Within optB88-vdW, a (110) surface slab of RuIr8 intermetallic (approximately 12 Å thick, {100} in cubic notation) is found to have an electron work function of 5.41 eV.
Within r2SCAN+rVV10+SOC, tetragonal Cu8In intermetallic (space group I4/mmm) is found to have a mean atomic volume of 12.3 Å³/atom.
Within DFT-HSE06, tetragonal Ti3Mo2Zn intermetallic (space group P4/mmm) (remark: doubtful: the average over energy may be far from the value at the Fermi level itself, and can even change the other way) is found to have an average DOS within approximately ±0.2 eV of the Fermi level of 0.875 states/eV per atom.
Within r2SCAN+rVV10, the (010) surface of Co2Pt6Ni (space group Fmmm) (5.6 Å film) is found to have a computed energy gap of 0.00 eV.
An Ag_Pt center in hexagonal LaPtCu4 intermetallic (space group P-6m2) (1 out of 6) was studied in SevenNet-l3i5 (machine-learned potential), where its substitution energy E_sub equals 1.40 eV.
A neutral Au_i center in orthorhombic manganese gold germanide MnAu14Ge (space group Amm2) (32-atom cell, chemical potentials of the pure elements) was studied in DFT-r2SCAN, where its E_f equals 1.56 eV.
A neutral v_W center (site 1 of 2) in hexagonal tantalum tungsten nitride TaW4N5 (space group P-6m2) (periodic cell with 40 atoms) was studied in DFT-r2SCAN, where its mean outward displacement of first-shell atoms from the defect site equals 0.035 Å and its maximum host-atom displacement Δr_max equals 0.187 Å.
The (110) surface of tetragonal Nb2Mo3 intermetallic (space group P4/mmm) (9.0 Å thick) was studied in DFT-r2SCAN, where its surface energy equals 2.76 J m-2.
Within DFT-PBEsol, orthorhombic Au4CuGa intermetallic (space group Cmmm) is found to have an average DOS within approximately ±0.2 eV of the Fermi level of 0.304 states/eV per atom.
Within LDA+U, Na substituting for Cu in MgCu2O3 (space group Pmmn) (25% Na) is found to have an average DOS within approximately ±0.4 eV of the Fermi level of 0.301 states/eV per atom.
trigonal ordered Mg0.25Cd0.75Se0.75Te0.25 (space group P3m1) was studied in DFT-r2SCAN, where its formation energy equals -0.86 eV/atom.
A neutral v_Sc center in tetragonal Sc2SiO5 (space group I4_1/amd) (periodic cell with 32 atoms) was studied in BEEF-vdW, where its total spin moment ms of the cell equals 2.999 μB and its largest local spin magnetic moment μ_spin equals 0.470 μB.
Sb substituting for Se (next to 2 Cd and 2 Hg) in Cd2HgSe2Te (space group Cm) (1 in 12) was studied in DFT-r2SCAN, where its lattice constant a equals 14.76 Å, its lattice constant b equals 4.468 Å, its lattice parameter c equals 6.280 Å, its mean dopant–neighbour distance over the 4 closest atoms equals 2.732 Å and its change in cell volume per atom equals 0.856 %.
A neutral Si vacancy (site 4 of 5) in Pt7PdGe3Si5 (space group Pm) (32-atom cell) was studied in MS-PBEl, where its average DOS within approximately ±0.4 eV of the Fermi level equals 0.233 states/eV per atom.
Within DFT-r2SCAN, the (001) monoclinic nickel germanide Ni3Ge4 surface (space group C2/m) (14.0 Å thick) is found to have a ⟨dNN⟩ of 2.370 Å, a z_max − z_min of the slab's atomic positions of 12.23 Å and a closest atom–atom distance of 2.303 Å.
A neutral Mn-on-Pd antisite (site 1 of 4) in Sc2MnPd9 (space group P4/mmm) (24-atom cell, from the pure elements) was studied in MACE-MPA-0 (machine-learned potential), where its E_f equals 0.15 eV.
Within MACE-MPA-0 (machine-learned potential), tetragonal zirconium cobalt arsenide ZrCo2As2 (space group P4/nmm) is found to have an arithmetic mean of the Voigt and Reuss shear moduli of 42.17 GPa, a Hill Young's modulus EH of 117.2 GPa, a single-crystal elastic constant C11 of 217.5 GPa, a single-crystal elastic constant C12 of 140.3 GPa, a single-crystal elastic constant C13 of 155.8 GPa and a single-crystal elastic constant C33 of 258.1 GPa.
Within DFT-r2SCAN, a neutral Cu_Pt center in monoclinic PtAu2Cu3 intermetallic (space group C2/m) (periodic cell with 36 atoms) is found to have a mean outward displacement of first-shell atoms from the defect site of -0.036 Å and a maximum host-atom displacement Δr_max of 0.051 Å.
Within DFT-HSE06, the (001) monoclinic Sr4O3F2 surface (space group C2/m) (15.3 Å thick) is found to have a valence band maximum below the vacuum level of 5.50 eV.
orthorhombic In3B2PAs4 (space group Imm2) was studied in DFT-PBEsol (remark: without LO-TO splitting), where its highest phonon wavenumber at q = 0 (without LO–TO splitting) equals 560 cm^-1.
The (010) surface of monoclinic TaNi4Ga intermetallic (space group C2/m) (11.7 Å thick) was studied in DFT-r2SCAN, where its surface energy equals 2.56 J m-2.
Within DFT-PBEsol, rhombohedral La2Rh intermetallic (space group R-3m) (remark: doubtful: it relaxed to a cell whose proportions differ from the given one's by over 8%; without LO-TO splitting) is found to have a highest phonon wavenumber at q = 0 (without LO–TO splitting) of 134 cm^-1.
the (11-20) rhombohedral zirconium titanium vanadium nitride ZrTi2VN4 surface (space group R-3m) (4.5 Å thick) was studied in DFT-r2SCAN, where its electron work function equals 3.15 eV.
Within DFT-r2SCAN, the (100) surface of HgZn2SSe2 (space group I-4m2) (4.0 Å film) is found to have a surface energy of 0.27 J m-2.